Simulation summary

Crystal & Symmetry & Method & Calculated VBM–CBM gap [eV] & expt. \\
\hline
C14H18MgO6 & P21/c & HSE06 & 4.3 & - \\
4Hb-tantalum(IV) selenide & - & HSE06 & 0.0 & TaSe2 (2H, P63/mmc): band gap 0 eV (a metal, no gap) \\
LiSr$_{2}$RuO$_{6}$ & No. 14 & HSE06 & 0.8 & - \\
Ba$_{6}$In$_{2}$NF & No. 225 & r2SCAN+rVV10 & 0.0 & - \\
ZrAl$_{2}$B$_{28}$ & No. 1 & HSE06 & 0.6 & - \\
HgNi2TeO6 & R3 & r2SCAN+U & 1.2 & - \\
LiMnO$_{4}$·3H$_{2}$O & No. 186 & GW (G0W0 from r2SCAN) & 4.9 & - \\
Mn$_{3}$Pd$_{3}$Au$_{2}$ & No. 47 & r²SCAN & 0.0 & - \\
ditantalum pentoxide & No. 8 & HSE06 & 4.7 & Ta2O5 (phase not stated): band gap 3.9 eV \\
C$_{13}$H$_{14}$AgF$_{3}$N$_{2}$O$_{5}$S & No. 2 & r2SCAN+rVV10 & 2.8 & - \\
CuSeF & No. 31 & HSE06 & 0.0 & - \\
K$_{2}$BaBe$_{2}$H$_{8}$ & No. 166 & HSE06 & 5.1 & - \\
Rh$_{3}$Pt$_{8}$Cu$_{2}$ & No. 2 & r²SCAN & 0.0 & - \\
RhSF & No. 156 & HSE06 & 2.0 & - \\
C$_{7}$H$_{4}$O$_{6}$Ru & No. 14 & r2SCAN+rVV10 & 3.4 & - \\
C$_{30}$H$_{26}$F$_{8}$N$_{4}$O$_{2}$ & No. 2 & HSE06 & 4.2 & - \\